First-principles data

DFT-LDA run on KScS2 (space group R-3m), (11-20) surface, 9.5 Å film finished: electron affinity = 3.04 eV
r2SCAN meta-GGA run on CsClF (space group I4/mmm), (110) surface, 12.0 Å film finished: electron affinity = 2.89 eV
r2SCAN meta-GGA run on Rb2TiBr4I2 (space group C2/m), (010) surface, 3.7 Å film finished: electron affinity = 4.70 eV
GGA-PBEsol run on La2OS2, thin film exposing the (010) face, ~8 Å thick, indexed on the ordered crystal's axes, outermost S replaced by Se finished: electron affinity = 3.22 eV